WMoO6 in #99, at 9 GPa; r2SCAN meta-GGA; computed band gap 0.40 eV
tetragonal perovskite PbVO3, (001)-plane biaxial strain: +2.25%; SCAN; computed band gap 1.23 eV
Re2MoO9 in #164; DFT (PBEsol); computed band gap 0.00 eV
GaBNP in #156, at 6 GPa; rev-vdW-DF2; computed band gap 0.00 eV
Cd10SSe9 in #8, shear strain of +1.5% between the [010] and [100] directions; optB88-vdW; computed band gap 0.52 eV
WNCl, 2D form; DFT (PBE); computed band gap 0.00 eV
CaCu5-type LaCu5 in P6/mmm; r2SCAN meta-GGA; computed band gap 0.00 eV; vs experiment: band gap 0 eV (Haucke compound, a metal, no gap)
ditantalum pentoxide in #59; DFT (PBEsol) (remark: doubtful); computed band gap 2.27 eV; vs experiment: Ta2O5 (phase not stated): band gap 4.0 eV (n-type)
In2AlP3 in P3m1; DFT-LDA; computed band gap 0.85 eV
Al2PAs in #160; HSE06 hybrid DFT; computed band gap 2.11 eV
CoVSe4 in Cmmm, on the lattice of CoVS4; DFT (PBE); computed band gap 0.00 eV
potassium hexachloroniobate(V) in #216, ε_biax = +2.4% in the (001) plane, all other strains zero; HSE06 hybrid DFT; computed band gap 3.09 eV
Ga3PAs2 in #156, (0001)-plane biaxial strain: +1.5%; optB86b-vdW; computed band gap 0.29 eV
PbTi2SnO6 in #123; DFT-LDA; computed band gap 1.20 eV
Al5InSb6 in P31m, +1% biaxial strain in the (0001) plane; HSE06@PBE; computed band gap 1.34 eV
tellurium in #221, Pmma before structural optimization; HSE06 hybrid DFT; computed band gap 0.00 eV; vs experiment: Te (P3121): band gap 0.33 eV
HgZn4S3Se2 in #8, (0001)-plane biaxial strain: +1%; HSE06@PBE; computed band gap 1.15 eV
Na2SeO3 in P321, +1.5% biaxial strain in the (0001) plane; HSE06@PBE; computed band gap 5.36 eV
TiAu in #51, at 9 GPa; DFT (PBE); computed band gap 0.00 eV
lead zirconate titanate 50/50 in #123; HSE06 hybrid DFT; computed band gap 3.32 eV
HfSnTe4 in #156; DFT (PBE); computed band gap 0.00 eV
Cd2SSe in #115, (001)-plane biaxial strain: +1.5%; BLYP; computed band gap 0.72 eV
Mg3H4O5 in #164; rev-vdW-DF2; computed band gap 3.91 eV
W5Mo2 in #69, (001)-plane biaxial strain: -1.5%; DFT (PBE); computed band gap 0.00 eV